Simulation summary

## Fe in Fd-3m
DFT-r2SCAN results
E_f: 0.13 eV atom⁻¹

## Pd2SnBi in Pmmn
DFT-r2SCAN results
E_f: -0.39 eV atom⁻¹

## Hf2TiNbC4 in P2/m
DFT-r2SCAN results
E_f: -0.95 eV atom⁻¹

## Cu2PdIn in F-43m
DFT-r2SCAN results
E_f: -0.19 eV atom⁻¹

## PaTiI6 in P-31m
r2SCAN+U+rVV10 results
E_f: -1.10 eV atom⁻¹

## Ba3GeO in Imma
r2SCAN+rVV10 results
E_f: -1.56 eV atom⁻¹

## CdSiTeO6 in P-31c
DFT-r2SCAN results
E_f: -1.78 eV atom⁻¹

## TlCaTiCl6 in C2/c
r2SCAN+U+rVV10 results
E_f: -2.00 eV atom⁻¹